Calculated properties

compound, space group, system, theory, remark, result
YAG (Y3Al5O12), Ia-3d, Bi on Y's site, DD-RSH-CAM, a charge may not be stable, "PL FWHM (300 K, electron capture, initial charge +1) 0.72 eV"
zircon (ZrSiO4), -, substitutional rhenium on the silicon site (ReSi), DD-RSH-CAM, -, "spectral width of the emission at T = 300 K (h⁺ capture, initial q = 0) 0.81 eV"
MgZn7Se8, "F-43m, cubic", "substitutional germanium on the magnesium site (GeMg), chemically ordered alloy", DD-RSH-CAM, -, "spectral width of the emission at T = 300 K (h⁺ capture, initial q = +1) 0.43 eV"
ordered inverse spinel Zn2SnO4, "P4122, tetragonal", molybdenum interstitial (Mo_i), DD-RSH-CAM, a lower state may be missing; the guest may have taken a host atom's site; this method missed its lab check on levels, "spectral width of the emission at T = 300 K (h⁺ capture, initial q = +3) 0.71 eV"
Al8SbAs7, "F-43m, cubic", "substitutional palladium on the aluminum site (PdAl), site 16e of an ordered alloy, neighbours 3×As and 1×Sb, ⟨d⟩ = 2.49 Å", DFT-HSE06, a lower state may be missing, "spectral width of the emission at T = 300 K (h⁺ capture, initial q = -1) 0.25 eV"